First-principles data

Ba2SrMg [P4/mmm], Ca substituting for Mg, 1 in 8 by DFT-PBEsol → energy of substitution 0.24 eV
PtSnHfS6 [P3m1, no. 156] by N12-SX → theoretical widest band gap in the vicinity of the Fermi level 1.586 eV, theoretical gap between the highest occupied and lowest unoccupied levels 1.586 eV
Hf2S [P6_3/mmc, no. 194], Mn-on-Hf substitution (Mn_Hf), 1 out of 16 by PET-OMat-S (machine-learned potential) → energy of substitution 1.49 eV
Ta2MnSe4 [P-1], Mo substituting for Mn, 1 in 4 by DFT-PBEsol → lattice parameter a 3.397 Å, b-axis length 6.277 Å, unit cell dimension c 7.074 Å, mean distance between the dopant and its 6 nearest neighbours 2.579 Å, ΔV/V (per-atom volumes) -0.894 %
Au6Ag2Ge [Cmmm], neutral Ag-on-Au antisite (next to 2 Ag, 7 Au and 2 Ge), 27-atom cell by r2SCAN+SOC (remark: doubtful: the cells may differ in a second way, such as a distortion that only some of them made, so their differences needn't come from the stated change) → near-Fermi-level density of states (DOS, window half-width ≈ 0.4 eV) 0.305 states/eV per atom
AlInB2N4 [Pm, no. 6], neutral B monovacancy (V_B) (site 1 of 2), 32-atom supercell by DFT (LDA) (remark: doubtful: the moment doesn't fit the electron count, so bands are partly filled on this k-mesh) → total spin magnetic moment of the cell 2.817 μ_B, maximum local spin moment 0.582 μ_B
Hf4Se5Te3 [Pm, no. 6], neutral interstitial Te (Te_i), 24-atom supercell by HSE06+D3(BJ) → theoretical widest band gap in the vicinity of the Fermi level 0.640 eV, theoretical gap between the highest occupied and lowest unoccupied levels 0.640 eV
Fe4S2TeSe [P4mm, no. 99] by RPA@r2SCAN → Fe2SSe–Fe2STe mixing energy (P4mm endmembers as reference) 1.881 meV per atom